Formula; Symmetry; Theory; Result
Ce6TaO12; R-3; r2SCAN+U; "field gradient Vzz (Ta) 21.6 ×10²¹ V/m²; field gradient's asymmetry (Ta) 0.00; quadrupole coupling size (Ta) 1657 MHz; highest NQR line (Ta) 355 MHz"
AgGaGeSe4; I-4; r2SCAN+rVV10; "hole mass (in the ab plane) 1.2 m_e; hole mass (along c) 1.8 m_e"